With rev-vdW-DF2, we obtain for the surface step Al(CH3)3I* → Al(CH3)2I* + CH3* on aluminum/copper-terminated θ-CuAl2(101) (remark: this method missed its lab check) a forward barrier Ea,fwd, referenced to the adsorbed reactant of 0.70 eV. Calculations on antipolar orthorhombic (Pbca) ZrO2 with Al on 12.5% of the cation sites and compensating vacancies on 3.12% of the O sites (clamped to the polar phase's (001) plane at +2% biaxial strain, in its own lowest orientation, one quasi-random Zr28Al4O62 cell) with r2SCAN (remark: not checked against measurements) yield an E_rel (reference: monoclinic film) of 108.8 meV per formula unit. Calculations on cyclo-CH2CHCHCHCHCH adsorbed on Ir(100) with RPBE//rev-vdW-DF2 (remark: the same calculation in rev-vdW-DF2 missed its lab check) yield a formation energy referenced to gas-phase CH4 and H2 of 5.64 eV. Calculations on the Te(O) defect in bixbyite In2O3 in Ia-3 (M_tot = 0 μ_B at q = +6, M_tot = 1 μ_B at q = +5, metastable state at q = +6) with DD-r2SCAN + one-dimensional multiphonon theory with HSE06 coupling (remark: it has rearranged away from the named sites; a lower state was found; one charge is never the lowest (negative U); an unsure charge correction; one vibration describes it poorly; from an extrapolated curve; other routes probably dominate; such values missed their lab check badly, and real capture can be far faster) yield a direct multiphonon-emission cross section for conduction-band electron capture at room temperature, q = +6 of 5.2e-15 cm².